Calculated properties

Task: estimate the r2SCAN result for Na2Ag3MgTe4(02-21) surface in #164.
Answer: specific surface energy 0.2 J m⁻²

Q: What does r²SCAN+rVV10 give for Nb5Ge3C(10-10) surface in #193?
A: The specific surface energy is 2.4 J m⁻².

Task: estimate the HSE06 result for PbZrO4 in #4.
Answer: theoretical smallest direct gap 2.78 eV

Q: What does r2SCAN give for W35C37 in #156?
A: The bulk modulus B is 392 GPa.

Task: estimate the r2SCAN result for Ge3B7As3N7 in #143.
Answer: atomic volume 15 Å³/atom

Task: estimate the r²SCAN+rVV10 result for Sr2N(01-18) surface in #166.
Answer: specific surface energy 0.7 J m⁻²

Q: What does r2SCAN give for Pd2IrSbTe2 in #62?
A: The ΔHf is -0.3 eV per atom.

Task: estimate the r2SCAN result for BiPtTe in #198.
Answer: atomic volume 25 Å³/atom

Q: What does r2SCAN give for CsPt2Ge2 in #139?
A: The net magnetization is 0.0 Bohr magnetons per atom.

Q: What does r2SCAN give for CaNb2Ir2 in I4/mmm?
A: The shear elastic modulus is 55 GPa and the modulus of elasticity in tension is 147 GPa.

Task: estimate the r2SCAN result for ReRh in #51.
Answer: √⟨v_F²⟩ 5.52 10⁵ m/s, a-axis plasma frequency 5.54 eV, intraband plasma frequency for b-axis polarisation 7.06 eV and Drude plasma frequency for E ∥ c 4.28 eV

Task: estimate the G₀W₀@r²SCAN result for Y2ScO3(OH)Se in #166.
Answer: theoretical QP gap at the G0W0 level 4.04 eV